First-principles data

[r2SCAN] potassium indium phosphide (K3InP2) [C2/c], Te_P defect, 1 in 8 (remark: doubtful: the moment doesn't fit the electron count, so bands are partly filled on this k-mesh): total magnetization of the cell = 0.655 μ_B, largest atomic spin magnetic moment = 0.056 μ_B
[BEEF-vdW] SiO2 [C2/m], Fe_Si defect (site 1 of 3), 1 in 12: total magnetization of the cell = 4 μ_B, largest atomic spin magnetic moment = 3.085 μ_B
[PBEsol+SOC] fergusonite LaNbO4 [C2/c], P_O defect (site 2 of 2), 1 in 16: total magnetization of the cell = 0.997 μ_B, largest atomic spin magnetic moment = 0.267 μ_B, largest absolute orbital contribution to an atom's magnetic moment = 0.001 μ_B
[r2SCAN] Ba5Cr5O14 [P-3m1], S substituting for O (2-fold site), 1 in 14 (remark: not the ground state): total magnetization of the cell = 12 μ_B, largest atomic spin magnetic moment = 2.457 μ_B
[MS1] Li4OsH6 [R-3c], Rh substituting for Os, 1 in 4 (remark: doubtful): total magnetization of the cell = 0.408 μ_B, largest atomic spin magnetic moment = 0.150 μ_B
[r2SCAN] hafnium tungsten oxide (HfW2O8) [P-3m1], Ta_W defect, 1 in 6: total magnetization of the cell = 1 μ_B, largest atomic spin magnetic moment = 0.592 μ_B
[PBEsol] rhombohedral BaTiO3, Ru_Ti defect, 1 in 9: total magnetization of the cell = 2 μ_B, largest atomic spin magnetic moment = 1.115 μ_B
[r2SCAN+rVV10] sodium lead iridium hydride (NaPbIrH6) [F-43m], Sb_Pb defect, 1 in 4: total magnetization of the cell = 1 μ_B, largest atomic spin magnetic moment = 0.192 μ_B
[LDA] La3Mn2Sb3O14 [R-3m], Sn_Sb defect, 1 in 6: total magnetization of the cell = 19 μ_B, largest atomic spin magnetic moment = 4.776 μ_B
[PBEsol] Ca4BiTe2Br [I4/mmm], Sb_Te defect, 1 in 10 (remark: doubtful): total magnetization of the cell = 0.142 μ_B, largest atomic spin magnetic moment = 0.023 μ_B
[r2SCAN] orthorhombic SiSe2, Re_Si defect, 1 in 16: total magnetization of the cell = 1 μ_B, largest atomic spin magnetic moment = 0.573 μ_B
[PBEsol] cubic BaZrO3 [Pm-3m], Na substituting for Zr, 1 in 8 (remark: doubtful: the moment doesn't fit the electron count, so bands are partly filled on this k-mesh): total magnetization of the cell = 2.398 μ_B, largest atomic spin magnetic moment = 0.318 μ_B